Computed values

Within PBE+U, Mn2BiO5 (space group Pbam, no. 55) is found to have an optical dielectric constant of 8.85.